Simulation summary

one Na atom on free-standing pristine monolayer GaS, at the transition state for passing through by r2SCAN+rVV10 => energy cost of deforming the sheet 3.43 eV